r²SCAN predicts that Sb2O2Se (Immm) (at 2 GPa) has a maximum distance from Se to its first-shell neighbors of 2.848 Å and a ΔV/V_0 of -2.260 %. GGA-PBEsol gives LaFe2Sn (P63/mmc) an electronic DOS in a window of about ±0.2 eV centered on the Fermi energy of 0.977 states/eV per atom, a spin polarization near the Fermi level of -18.76 %, a max. atomic spin moment m_s of 1.848 Bohr magnetons, an E_MAE (easy axis > 0) of 0.256 meV per atom, a K_u of 1.988 MJ/m³ and an atomic orbital magnetic moment (most magnetic element) of 0.054 Bohr magnetons. r²SCAN gives LaNi12B6 (R-3m) a bulk modulus B of 202 GPa. HSE gives Ru3GaC (Pm-3m) a volume per atom of 12.6 Å³ per atom. DFT-LDA predicts that Ta2Re2S5Te3 (P3m1) (remark: doubtful: it includes the strain energy of another functional's geometry) has an E_f of -0.61 eV/atom. HSE06+BSE predicts that AlHf2NbO8 (I-4m2) (-1.6% equibiaxial strain in (001)) has a reflectance at 589 nm of 13.81 % and a refractive index at 589 nm of 2.183. MACE-MPA-0 (machine-learned potential) predicts that Ti5Rh3 (P4/mmm) has a G_VRH of 63.59 GPa, a Young's modulus E in the Hill approximation of 171.7 GPa, a c11 of 270.1 GPa, a c12 of 150.7 GPa, a c13 of 152.6 GPa and a c33 of 262.9 GPa. GGA-PBEsol predicts that CoRu3Ni3 (Imm2) has a magnetic moment of 0.29 Bohr magnetons per atom.